{"formula": "Si•(O₂Si) dangling bond near the Si(001)/SiO2 boundary in interface model 2", "case": "0.9 Å into the amorphous SiO2 from interface 1, total charge +1, reaction: Si-H + H in a bond of the channel → bare Si + H2", "xc": "HSE06 + transition-state theory with a kT/h prefactor", "remark": "one path at one site in one model; the bonds that change differ from those named; this method missed its lab check", "base-10 logarithm of the zero-point-corrected forward rate in s⁻¹ at 125 °C": -3.3, "base-10 logarithm of the zero-point-corrected forward rate in s⁻¹ at 400 °C": 3.5}
{"formula": "Ge dangling bond with three Ge back-bonds in the near-interface region of Ge(001) covered by GeO2", "case": "0.9 Å into the Ge from interface 1, total charge 0, reaction: Ge-H + H2O → Ge-OH + H2", "xc": "HSE06 + transition-state theory with a kT/h prefactor", "remark": "one path at one site in one model; not checked against measurements", "base-10 logarithm of the zero-point-corrected forward rate in s⁻¹ at 125 °C": -7.6, "base-10 logarithm of the zero-point-corrected forward rate in s⁻¹ at 400 °C": 1.0}
{"formula": "oxygen atom at a regular site near the amorphous HfO2/amorphous In2O3 interface", "case": "3.2 Å into the amorphous HfO2 from interface 1, total charge +1, reaction: O-H → H on another O, sought towards the channel's middle", "xc": "HISS + transition-state theory with a kT/h prefactor", "remark": "one path at one site in one model; not checked against measurements", "base-10 logarithm of the zero-point-corrected forward rate in s⁻¹ at 125 °C": 8.0, "base-10 logarithm of the zero-point-corrected forward rate in s⁻¹ at 400 °C": 10.3, "log10 kr (s⁻¹, ZPE-corrected, T = 125 °C)": 2.6, "log10 kr (s⁻¹, ZPE-corrected, T = 400 °C)": 7.1}
{"formula": "oxygen vacancy near the a-SiO2/a-InGaZnO4 interface", "case": "2.2 Å into the amorphous InGaZnO4 from interface 2, total charge 0, reaction: the O vacancy + H2 → 2 H on its cations", "xc": "r²SCAN+rVV10 + transition-state theory with a kT/h prefactor", "remark": "one path at one site in one model; an end point may not be fully relaxed; not checked against measurements", "base-10 logarithm of the zero-point-corrected forward rate in s⁻¹ at 125 °C": 3.1, "base-10 logarithm of the zero-point-corrected forward rate in s⁻¹ at 400 °C": 7.4}
{"formula": "oxygen vacancy near the a-HfO2/a-Al2O3 interface", "case": "5.0 Å into the amorphous Al2O3 from interface 1, total charge +1, reaction: H in the O vacancy → the vacancy + H on a nearby anion", "xc": "r²SCAN + transition-state theory with a kT/h prefactor", "remark": "one path at one site in one model; not checked against measurements", "base-10 logarithm of the zero-point-corrected forward rate in s⁻¹ at 125 °C": -24.2, "base-10 logarithm of the zero-point-corrected forward rate in s⁻¹ at 400 °C": -8.8}
{"formula": "an O vacancy near the interface of amorphous HfO2 on amorphous In3GaZn2O8", "case": "2.9 Å into the amorphous In3GaZn2O8 from interface 1, total charge 0, reaction: the O vacancy + H2 → 2 H on its cations", "xc": "HISS + transition-state theory with a kT/h prefactor", "remark": "one path at one site in one model; the reactants have a lower arrangement; not checked against measurements", "base-10 logarithm of the zero-point-corrected forward rate in s⁻¹ at 125 °C": -0.3, "base-10 logarithm of the zero-point-corrected forward rate in s⁻¹ at 400 °C": 5.3}
{"formula": "O vacancy in the near-interface region of SiO2 on polar-face Al0.25Ga0.75N", "case": "1.0 Å into the amorphous SiO2 from interface 1, the metal face, (0001), of Al0.25Ga0.75N against SiO2, total charge +1, reaction: H in the O vacancy → the vacancy + H on a nearby anion", "xc": "HSE06 + transition-state theory with a kT/h prefactor", "remark": "one path at one site in one model; not checked against measurements", "base-10 logarithm of the zero-point-corrected forward rate in s⁻¹ at 125 °C": -10.1, "base-10 logarithm of the zero-point-corrected forward rate in s⁻¹ at 400 °C": -0.5}
{"formula": "regular Si-Si bond near the Si4O5N2/Si(001) interface", "case": "0.1 Å into the amorphous Si4O5N2 from interface 2, total charge 0, reaction: among the atoms of Si-Si + H2O, a step that breaks Si-Si and O-H and forms Si-H, Si-O and Si-H", "xc": "RPBE + transition-state theory with a kT/h prefactor", "remark": "one path at one site in one model; a more direct path may be much lower; not checked against measurements", "base-10 logarithm of the zero-point-corrected forward rate in s⁻¹ at 125 °C": -8.5, "base-10 logarithm of the zero-point-corrected forward rate in s⁻¹ at 400 °C": 0.5, "log10 kr (s⁻¹, ZPE-corrected, T = 125 °C)": 6.9, "log10 kr (s⁻¹, ZPE-corrected, T = 400 °C)": 9.6}
{"formula": "V_O near the orthorhombic Hf0.5Zr0.5O2(100)/amorphous SiO2 interface", "case": "1.8 Å into the orthorhombic Hf0.5Zr0.5O2 from interface 1, total charge 0, reaction: the O vacancy + H2 → 2 H on its cations", "xc": "HSE06 + transition-state theory with a kT/h prefactor", "remark": "one path at one site in one model; an end point may not be fully relaxed; more than one step, with one saddle converged; not checked against measurements", "base-10 logarithm of the zero-point-corrected forward rate in s⁻¹ at 125 °C": 6.7, "base-10 logarithm of the zero-point-corrected forward rate in s⁻¹ at 400 °C": 9.5}
{"formula": "normal Hf-O bond near the interface of a-HfO2 on a-InGaZnO4", "case": "1.5 Å into the amorphous HfO2 from interface 2, total charge 0, reaction: Hf-O + H2 → Hf-H + H-O", "xc": "r²SCAN + transition-state theory with a kT/h prefactor", "remark": "one path at one site in one model; more than one step, with one saddle converged; not checked against measurements", "base-10 logarithm of the zero-point-corrected forward rate in s⁻¹ at 125 °C": 2.3, "base-10 logarithm of the zero-point-corrected forward rate in s⁻¹ at 400 °C": 6.9, "log10 kr (s⁻¹, ZPE-corrected, T = 125 °C)": 8.6, "log10 kr (s⁻¹, ZPE-corrected, T = 400 °C)": 10.6}
{"formula": "regular O atom near the interface between a-Al2O3 and the bixbyite-structure In2O3(001) beneath it", "case": "5.2 Å into the amorphous Al2O3 from interface 1, total charge +1, reaction: among the atoms of O-H, a step that breaks Al-O, Al-O and O-H and forms In-O, Al-O, Al-O, Al-O and O-H", "xc": "r²SCAN + transition-state theory with a kT/h prefactor", "remark": "one path at one site in one model; a more direct path may be much lower; not checked against measurements", "base-10 logarithm of the zero-point-corrected forward rate in s⁻¹ at 125 °C": -0.8, "base-10 logarithm of the zero-point-corrected forward rate in s⁻¹ at 400 °C": 5.0, "log10 kr (s⁻¹, ZPE-corrected, T = 125 °C)": -7.4, "log10 kr (s⁻¹, ZPE-corrected, T = 400 °C)": 1.1}
{"formula": "near-interface C dangling bond with three Si back-bonds at SiO2 on both polar faces of 4H-SiC, in model 4", "case": "0.8 Å into the 4H-SiC from interface 2, the C face, (000-1), of 4H-SiC against SiO2, total charge 0, reaction: C• + H2 → C-H + H", "xc": "r²SCAN+rVV10 + transition-state theory with a kT/h prefactor", "remark": "one path at one site in one model; the same calculation in HSE06 missed its lab check", "base-10 logarithm of the zero-point-corrected forward rate in s⁻¹ at 125 °C": 9.3, "base-10 logarithm of the zero-point-corrected forward rate in s⁻¹ at 400 °C": 11.0, "log10 kr (s⁻¹, ZPE-corrected, T = 125 °C)": 10.1, "log10 kr (s⁻¹, ZPE-corrected, T = 400 °C)": 11.5}